First-principles data

- trigonal AlGaInN3 (space group No. 156), Al_Ga^0, vs. pure elements, 24 atoms/cell: TPSS (remark: doubtful: it includes the strain energy of another functional's geometry) defect formation energy -1.88 eV
- orthorhombic copper germanium sulphide (space group No. 44), Na_Ge, 1 of 5 replaced: SG4 electronic DOS in a window of about ±0.4 eV centered on the Fermi energy 0.401 states/eV per atom
- cubic Rh2PdSe4 (space group No. 227): DFT-HSE06 incompressibility 107 GPa
- tetragonal protactinium(IV) chloride (space group No. 141), (001) slab, 11.2 Å thick layer: DFT-r2SCAN net magnetization 0.20 μB/atom
- Zr2VTe4 (space group C2/m): DFT-HSE06 largest local spin magnetic moment μ_spin 2.483 μ_B
- Fe2CoPt3 (space group Cmmm), (010) surface, 5.7 Å film: DFT-r2SCAN net magnetization 1.67 μB/atom
- monoclinic ordered Si0.5Ge0.5 (space group No. 12), (001) slab, 13.4 Å film with H-terminated surfaces: DFT-PBEsol (remark: doubtful: the cell's symmetry or starting geometry may have kept it from a lower structure) electron affinity χ 3.70 eV
- orthorhombic NiRuSi (space group No. 62): v2-sregTM electronic DOS in a window of about ±0.4 eV centered on the Fermi energy 0.806 states/eV per atom
- trigonal Al3GaIn4N8 (space group No. 156), B_Al (site 3 of 3), 1 of 9 replaced: PET-OMat-S (machine-learned potential) substitutional energy 3.32 eV
- orthorhombic MoNbSSe3 (space group No. 25), Mo_Nb^0 (next to 6 Se), periodic cell with 24 atoms: DFT-r2SCAN electronic DOS in a window of about ±0.4 eV centered on the Fermi energy 0.420 states/eV per atom
- trigonal Al6Cu3Co (space group No. 156): WC electronic DOS in a window of about ±0.4 eV centered on the Fermi energy 0.203 states/eV per atom
- monoclinic Sn5Te6 (space group No. 12), Se_Te (site 1 of 3), 1 of 18 replaced: DFT-HSE06 (remark: doubtful: it includes the strain energy of another functional's geometry) substitutional energy -0.19 eV
- orthorhombic Nb5Ti (space group No. 65), (100) slab, 9.2 Å thick layer: DFT-HSE06 computed Eg 0.00 eV
- monoclinic Sn2HfGeO8 (space group No. 8), Hf_i^0, periodic cell with 36 atoms: DFT-PBEsol computed gap between the highest occupied and lowest unoccupied levels 0.956 eV
- orthorhombic ordered Ba0.25Sr0.75S (space group No. 65), V_S^0 (next to 2 Ba and 4 Sr), vs. pure elements, 48 atoms/cell: r2SCAN+D3(BJ)-ATM defect formation energy 5.54 eV
- CsK5S6 (space group Amm2): PET-OMAD-S (machine-learned potential) incompressibility 19 GPa